{"formula": "CoMo2B2", "sg": "Immm", "xc": "r2SCAN", "phonon-limited resistivity at 300 K [μΩ cm]": 20.5}
{"formula": "V2GaC", "sg": "P63/mmc", "case": "+3% biaxial strain in the (0001) plane", "xc": "SevenNet-0 (machine-learned potential)", "volume [Å³/atom]": 12.3}
{"formula": "Pb4Se2TeS", "sg": "Cm", "xc": "DD-PBE0", "theoretical band gap [eV]": 0.77}
{"formula": "Zn2SnSiN4", "sg": "I-4", "case": "-1% biaxial strain in the (001) plane", "xc": "HSE06", "theoretical band gap [eV]": 2.83}
{"formula": "InZn3AgS5", "sg": "P1", "xc": "MACE-MPA-0 (machine-learned potential)", "volume [Å³/atom]": 22.2}
{"formula": "Sn3Ge3Si2", "sg": "R3m", "xc": "PBEsol", "energy of formation [eV/atom]": 0.14}
{"formula": "Zn2Hg2MgTe5", "sg": "I-4m2", "xc": "HSE06", "energy of formation [eV/atom]": -0.56}
{"formula": "AgLa2Si3", "sg": "P-6m2", "xc": "MS1", "theoretical band gap [eV]": 0.00}
{"formula": "CoFe2Mn", "sg": "R-3m", "xc": "HISS", "theoretical band gap [eV]": 0.00}
{"formula": "CsAsN2", "sg": "Fd-3m", "xc": "LDA", "bulk modulus [GPa]": 129}
{"formula": "CaLu2O4", "sg": "Fd-3m", "xc": "PET-OMat-S+D3(BJ) (machine-learned potential)", "shear modulus (Hill average) [GPa]": 44.20, "Young's modulus (Hill average) [GPa]": 118.7, "elastic constant C11 [GPa]": 162.7, "elastic constant C12 [GPa]": 106.4, "elastic constant C44 [GPa]": 59.84, "Poisson's ratio (Hill average)": 0.342}
{"formula": "PdSrCl4", "sg": "I4/mcm", "xc": "PET-OMat-S+D3(BJ) (machine-learned potential)", "volume [Å³/atom]": 25.2}
{"formula": "MgCu2GeSSe3", "sg": "Cm", "case": "P = 2 GPa", "xc": "HSE06", "volume [Å³/atom]": 21.4}
{"formula": "ZnCa2C3N6", "sg": "C2/m", "case": "P = 16 GPa", "xc": "PET-MAD-S 1.6 (machine-learned potential)", "lowest optical phonon at the zone centre (negative if imaginary) [cm⁻¹]": 31.92}
{"formula": "rock-salt lead selenide", "case": "shear strain of +1.8% between the [001] and [110] directions", "xc": "HSE06", "theoretical smallest direct gap [eV]": 0.775, "energy relative to the unstrained cell [meV/atom]": 0.565, "shear stress [GPa]": 0.342, "experiment": "unstrained PbSe (rocksalt, Fm-3m): smallest direct gap = 0.29 eV (300 K, direct)"}
{"formula": "Nb2N", "sg": "R-3m", "case": "at 8 GPa", "xc": "PET-OMat-S (machine-learned potential)", "volume [Å³/atom]": 13.5}
{"formula": "InCr2B2", "sg": "Cmmm", "xc": "r2SCAN", "lattice constant a [Å]": 2.924, "lattice constant b [Å]": 12.45, "lattice constant c [Å]": 2.940, "density [g/cm³]": 7.462, "mean distance to the nearest neighbour [Å]": 2.088, "shortest distance from In to its first shell of neighbours [Å]": 2.635}
{"formula": "Pd2NiNb3Ti6", "sg": "Cmmm", "xc": "WC", "remark": "doubtful: it includes the strain energy of another functional's geometry", "energy of mixing from Ti2NbPd and Ti2NbNi in the P4/mmm structure [meV/atom]": 7.247}
{"formula": "Na2TiSe3", "sg": "Imm2", "xc": "mTASK", "theoretical smallest direct gap [eV]": 2.668}
{"formula": "Mo2VS3Se3", "sg": "P3m1", "xc": "optB88-vdW", "spin polarisation near the Fermi level [%]": -9.66}
{"formula": "Zn2MgO3", "sg": "I4/mmm", "xc": "rigid-ion Morse (force field)", "volume [Å³/atom]": 9.2}
{"formula": "Os3As2", "sg": "P-3m1", "case": "shear strain of +1.5% between the [0001] and [11-20] directions", "xc": "HSE06", "theoretical band gap [eV]": 0.00}
{"formula": "RuMoTi", "sg": "P4/nmm", "xc": "PBEsol", "energy of formation [eV/atom]": -0.25}
{"formula": "Zn5LaP", "sg": "P4/mmm", "case": "same cell size and shape as LaPd5P", "xc": "HSE06", "density of states within about 0.2 eV of the Fermi level [states/eV per atom]": 0.391}